First-principles data

CaHI, Sr replacing Ca (Sr_Ca) in a sheet, 25% Sr | HSE12 | IP 7.39 eV
Ca4IrZn in C2/c, (001) surface, 8.2 Å film | GAM (remark: doubtful: it includes the strain energy of another functional's geometry) | E_surf 0.80 J m⁻²